PBEsol ΔSCF on r2SCAN+rVV10 geometries gives a surface Al atom (bonded to 3 O, and to Cl of the adsorbate; 0.3 Å above the adsorbate-free surface's top heavy atom; one of 3 alike) beside reacted SnCl4 (split into Cl3Sn (on Al and O) and Cl (on Al)) on bare (0001) surface of α-Al₂O₃ (θ = 0.73 nm⁻²) (remark: its lab check passed, but had no case like this; other products may be lower) a core-level Al 2p3/2 binding-energy shift (relative to the substrate's own line) of 0.82 eV.